We ran vdW-DF2 on the (010) surface of PdNiSi2 (Pmn21) (5.4 Å film) and found that its electronic DOS in a window of about ±0.2 eV centered on the Fermi energy is 0.648 states/eV per atom.
When body-centered cubic K(001) surface (13.0 Å film) is calculated with DFT (PBEsol), the electronic DOS in a window of about ±0.2 eV centered on the Fermi energy is 0.819 states/eV per atom.
We ran DFT-LDA on W₅Mo (Cmmm) and found that its electronic DOS in a window of about ±0.2 eV centered on the Fermi energy is 0.518 states/eV per atom.
When the (110) surface of beta-Sn (I41/amd) (8.4 Å film) is calculated with LDA (VWN) (remark: doubtful), the electronic DOS in a window of about ±0.2 eV centered on the Fermi energy is 0.666 states/eV per atom.
When Mn₃Ge(111) surface (Pm3̄m) (8.3 Å film) is calculated with DFT (PBE), the electronic DOS in a window of about ±0.2 eV centered on the Fermi energy is 1.188 states/eV per atom, the near-EF spin polarization is 1.37 % and the largest local magnetic moment (spin contribution) is 2.244 Bohr magnetons.
We ran DFT (PBEsol) on the (11-20) surface of FeRh2Ni (P-6m2) (3.9 Å film) (remark: doubtful) and found that its electronic DOS in a window of about ±0.2 eV centered on the Fermi energy is 2.355 states/eV per atom.
When ordered Si₀.₅Sn₀.₅(112̄0) surface (P6₃/mmc) (5.7 Å film) is calculated with DFT (PBE), the electronic DOS in a window of about ±0.2 eV centered on the Fermi energy is 0.554 states/eV per atom.
When the (10-10) surface of YSc2N3 (P-3m1) (8.5 Å film) is calculated with DFT (PBEsol), the electronic DOS in a window of about ±0.2 eV centered on the Fermi energy is 0.356 states/eV per atom.
We ran r2SCAN meta-GGA on C40 NbSi2 (P6422) and found that its electronic DOS in a window of about ±0.2 eV centered on the Fermi energy is 0.364 states/eV per atom.
We ran r2SCAN meta-GGA on S-MgCuAl₂(001) surface (10.6 Å film) and found that its electronic DOS in a window of about ±0.2 eV centered on the Fermi energy is 0.421 states/eV per atom.
When a (101̄0) thin film of TaN (about 8 Å thick, with W for the outermost Ta) is calculated with DFT (PBE), the electronic DOS in a window of about ±0.2 eV centered on the Fermi energy is 0.734 states/eV per atom.
We ran PBE+D3(BJ) on a sheet of HfSTe (P3m1) (4 layers) and found that its electronic DOS in a window of about ±0.2 eV centered on the Fermi energy is 0.222 states/eV per atom.
When the (100) surface of W2MoSi6 (C2/m) (17.6 Å film) is calculated with DFT (PBE), the electronic DOS in a window of about ±0.2 eV centered on the Fermi energy is 0.244 states/eV per atom.
We ran DFT (PBE) on a (111) thin film of Au (about 12 Å thick) and found that its electronic DOS in a window of about ±0.2 eV centered on the Fermi energy is 0.291 states/eV per atom.
When NbW₂Mo₃(010) surface (Cmm2) (6.8 Å film) is calculated with DFT (PBE), the electronic DOS in a window of about ±0.2 eV centered on the Fermi energy is 0.908 states/eV per atom.
We ran r2SCAN meta-GGA on MnP-type NiGe(100) surface (8.0 Å film) and found that its electronic DOS in a window of about ±0.2 eV centered on the Fermi energy is 0.549 states/eV per atom.
When MnP-type IrSi(001) surface (9.4 Å film) is calculated with DFT-LDA, the electronic DOS in a window of about ±0.2 eV centered on the Fermi energy is 0.495 states/eV per atom.
When antifluorite Mg₂Sn(110) surface (7.1 Å film) is calculated with DFT-LDA (remark: doubtful), the electronic DOS in a window of about ±0.2 eV centered on the Fermi energy is 0.209 states/eV per atom.
When HfTiMo₂Si₄(100) surface (C2/m) (18.8 Å film) is calculated with optB88-vdW (remark: doubtful), the electronic DOS in a window of about ±0.2 eV centered on the Fermi energy is 0.366 states/eV per atom.
When AlCu (Pmmn) is calculated with r2SCAN meta-GGA, the electronic DOS in a window of about ±0.2 eV centered on the Fermi energy is 0.229 states/eV per atom and the Fermi velocity averaged over the Fermi surface is 8.924 10⁵ m/s.
We ran r2SCAN meta-GGA on PtAu(112̄0) surface (P6̄m2) (9.7 Å film) (remark: doubtful) and found that its electronic DOS in a window of about ±0.2 eV centered on the Fermi energy is 0.623 states/eV per atom.
When Al (Fm-3m) is calculated with r2SCAN meta-GGA, the electronic DOS in a window of about ±0.2 eV centered on the Fermi energy is 0.366 states/eV per atom and the Fermi velocity averaged over the Fermi surface is 14.92 10⁵ m/s.
We ran DFT (PBEsol) on RhCo₂ (P3̄m1) and found that its electronic DOS in a window of about ±0.2 eV centered on the Fermi energy is 1.266 states/eV per atom, its Fermi velocity averaged over the Fermi surface is 3.128 10⁵ m/s, its near-EF spin polarization is -41.27 % and its largest local magnetic moment (spin contribution) is 1.852 Bohr magnetons.
We ran DFT (PBEsol) on HfTaNb₂N₄(112̄0) surface (P3m1) (6.0 Å film) and found that its electronic DOS in a window of about ±0.2 eV centered on the Fermi energy is 0.612 states/eV per atom.